Calculated properties

a mean-field microkinetic model on optB88-vdW//rev-vdW-DF2 (worse than guessing on published processes) run on thermal ALD of Rh on Rh(111) from Rh(MeCp)(chd), then NH3, then H2, doses: 10 Pa for 2 s then 100 Pa for 10 s then 100 Pa for 10 s, with 5 s purges, chd: 1,3-cyclohexadiene (remark: this model missed its lab check; the model has no sink for the precursor's carbon, so any that stays limits growth) finished: minimum temperature of the ALD window, scanned from 50 to 400 °C = 375 °C